First-principles data

Formula & Space group & Theory & Absorptive part ε$_{2}$ of the interband dielectric function averaged from 800 to 2500 nm \\
\hline
CuFeGe & No. 129 & r2SCAN & 27 \\
W2MoAl4Ge2 & C2 & r2SCAN & 19 \\
Ga$_{4}$ZnCo & No. 72 & r2SCAN & 42 \\
Pt$_{9}$Y$_{2}$Ca & No. 166 & r2SCAN & 46 \\
MgYSi & No. 189 & r2SCAN & 21 \\
PtNi$_{2}$ & No. 63 & r2SCAN & 49 \\
Nb$_{3}$AsTe$_{3}$ & No. 176 & r2SCAN & 23 \\
Y3PdZn3Si2 & P-62m & r2SCAN & 25 \\
Au$_{2}$PdNi & No. 123 & r2SCAN & 61 \\
Pd$_{7}$Zr$_{3}$ & No. 12 & r2SCAN & 28 \\
In$_{2}$MgBa$_{4}$ & No. 166 & r2SCAN & 21 \\
ZrMgSb & No. 139 & r2SCAN & 6.0 \\
Zr2MoZn & P4/mmm & r2SCAN & 34 \\
Au$_{2}$Ba & No. 191 & r2SCAN & 12 \\
Al$_{3}$Ir$_{2}$NiZrHf$_{2}$ & No. 38 & r2SCAN & 29 \\
Sc3GaO & Cmcm & r2SCAN & 20 \\
In$_{2}$Au$_{2}$PdNiZr$_{2}$ & No. 115 & r2SCAN & 24 \\
BaCuMg2Se4 & Cmcm & r2SCAN & 4.7 \\
Sn$_{3}$LaBa & No. 63 & r2SCAN & 25 \\
AgPd$_{2}$Zr$_{2}$ & No. 127 & r2SCAN & 36 \\
IrRuMn$_{2}$Ti$_{2}$Si$_{2}$ & No. 115 & r2SCAN & 5.0 \\
Ti4Ru5Sn & P4/mmm & r2SCAN & 20 \\
Zr2IrAl8 & P4/mmm & r2SCAN & 28 \\
Bi$_{4}$Zn$_{2}$Sr$_{3}$ & No. 12 & r2SCAN+rVV10 & 17 \\